{"formula": "gas-phase reaction HfCp2(NEt2)2 → HfCp2(NEt2) + NEt2", "xc": "PBE0-D3(BJ)", "remark": "not checked against measurements", "bond dissociation energy at 298 K (as an enthalpy) [kJ mol⁻¹]": 283.5, "entropy of reaction, ΔS_rxn (T = 298 K, P = 1 bar) [J/(mol K)]": 217}
{"formula": "gas-phase reaction GaCl(OiPr)2 → Ga(OiPr)2 + Cl", "xc": "CCSD(T)//PBE0-D3(BJ)", "remark": "not checked against measurements", "bond dissociation energy at 298 K (as an enthalpy) [kJ mol⁻¹]": 426.3}
{"formula": "the gas-phase reaction WCl5(C2H4) → WCl5 + C2H4", "xc": "r2SCAN-D4//PBE0-D3(BJ)", "remark": "this method missed its lab check; spin-orbit coupling is treated only roughly", "bond dissociation energy at 298 K (as an enthalpy) [kJ mol⁻¹]": 32.4}
{"formula": "the gas-phase reaction SnCl3(dmae) → SnCl3 + dmae", "case": "dmae: 2-dimethylaminoethoxo", "xc": "ωB97M-V//PBE0-D3(BJ)", "remark": "not checked against measurements", "bond dissociation energy at 298 K (as an enthalpy) [kJ mol⁻¹]": 363.5, "reaction Gibbs free energy at 298 K and 1 bar [kJ mol⁻¹]": 299, "reaction Gibbs free energy at 500 K and 1 bar [kJ mol⁻¹]": 254, "reaction Gibbs free energy at 700 K and 1 bar [kJ mol⁻¹]": 211}
{"formula": "gas-phase reaction ZnH(CF3) → ZnH + CF3", "xc": "ωB97M(2)//PBE0-D3(BJ)", "remark": "the same calculation in ωB97M-V missed its lab check", "bond dissociation energy at 298 K (as an enthalpy) [kJ mol⁻¹]": 312.1}
{"formula": "gas-phase reaction WOCl4 → WOCl3 + Cl", "xc": "CCSD(T)//PBE0-D3(BJ)", "bond dissociation energy at 298 K (as an enthalpy) [kJ mol⁻¹]": 275.6}
{"formula": "the gas-phase reaction PI3 → PI2 + I", "xc": "CCSD(T)//PBE0-D3(BJ)", "bond dissociation energy at 298 K (as an enthalpy) [kJ mol⁻¹]": 177.0}
{"formula": "gas-phase reaction Zn(CH2tBu)Cl → ZnCl + CH2tBu", "xc": "CCSD(T)//PBE0-D3(BJ)", "remark": "the same calculation in ωB97M-V missed its lab check", "bond dissociation energy at 298 K (as an enthalpy) [kJ mol⁻¹]": 323.2}